1. monoclinic SnTiSe4 [C2/m]: HSE06 hybrid DFT calculated E_gap 0.00 eV